| Crystal | Space group | System | Theory | Remark | Result |
|---|---|---|---|---|---|
| SrHfO3 | Cmcm | +3% biaxial strain in the (010) plane, other dimensions held | optPBE-vdW | - | energy relative to the unstrained cell 25.64 meV/atom; mean in-plane stress, positive in tension 9.548 GPa |
| rock-salt NaF | Fm-3m | +3% biaxial strain in the (111) plane | DFT-LDA | - | energy relative to the unstrained cell 6.072 meV/atom; mean in-plane stress, positive in tension 2.878 GPa |
| ScGaAl2N4 | Pm | -0.5% biaxial strain in the (100) plane | r2SCAN meta-GGA | - | energy relative to the unstrained cell 0.699 meV/atom; mean in-plane stress, positive in tension -1.807 GPa |
| Zn$_3$TeS$_2$ | I2$_1$2$_1$2$_1$, no. 24 | +1% (001) biaxial strain | DFT-LDA | - | energy relative to the unstrained cell 1.457 meV/atom; mean in-plane stress, positive in tension 1.184 GPa |
| wurtzite ZnTe | - | +1.12% shear deformation between [0001] and [1$\bar{1}$00] | PBEsol+D3 | - | energy relative to the unstrained cell 0.194 meV/atom; shear stress 0.201 GPa |
| ordered Sn$_{0.5}$Ge$_{0.5}$ | P3m1, no. 156 | +0.75% (11$\bar{2}$0) biaxial strain | r2SCAN meta-GGA | - | energy relative to the unstrained cell 1.254 meV/atom; mean in-plane stress, positive in tension 0.918 GPa |
| Na$_3$H$_2$At | I4/mmm, no. 139 | +1% (001) biaxial strain | PET-MAD-S 1.6+D3(BJ) (machine-learned potential) | - | energy relative to the unstrained cell 0.610 meV/atom; mean in-plane stress, positive in tension 0.472 GPa |
| CsBi$_2$F$_7$ | Cmmm, no. 65 | ε = +1.5% along [001], all other strain components zero | PET-MAD-S 1.6 (machine-learned potential) | - | energy relative to the unstrained cell 1.802 meV/atom; uniaxial stress, positive in tension 1.984 GPa |
| B1 CdS | - | +0.5% axial strain in the [111] direction | PBEsol+D3 | - | energy relative to the unstrained cell 0.135 meV/atom; uniaxial stress, positive in tension 0.446 GPa |
| ordered MoS$_{0.25}$Te$_{1.75}$ | P3m1, no. 156 | -1% axial strain in the [0001] direction | rVV10 | - | energy relative to the unstrained cell 0.413 meV/atom; uniaxial stress, positive in tension -0.532 GPa |
| In2TiF6 | C2/m | +3% shear strain between [001] and [010] | r2SCAN meta-GGA | doubtful: it relaxed to a cell whose proportions differ from the given one's by over 8% | energy relative to the unstrained cell 0.174 meV/atom; shear stress 0.107 GPa |
| Al2BP2As | P3m1 | -1.5% biaxial strain in the (10-10) plane, other dimensions held | DFT (PBEsol) | - | energy relative to the unstrained cell 6.501 meV/atom; mean in-plane stress, positive in tension -3.891 GPa |
| Cs$_2$ZrCl$_6$ | P$\bar{3}$m1, no. 164 | +1.5% axial strain in the [1$\bar{1}$00] direction | MS1 | - | energy relative to the unstrained cell 0.328 meV/atom; uniaxial stress, positive in tension 0.295 GPa |
| LaSe$_2$ | Immm, no. 71 | +0.75% (010) biaxial strain | optB88-vdW | - | energy relative to the unstrained cell 0.786 meV/atom; mean in-plane stress, positive in tension 0.559 GPa |
| rock-salt GaN | Fm$\bar{3}$m, no. 225 | -2% (111) biaxial strain | MS2 | - | energy relative to the unstrained cell 15.90 meV/atom; mean in-plane stress, positive in tension -13.37 GPa |
| InGaAlN3 | P3m1 | -3% biaxial strain in the (11-20) plane | PET-OMat-S (machine-learned potential) | - | energy relative to the unstrained cell 24.84 meV/atom; mean in-plane stress, positive in tension -10.46 GPa |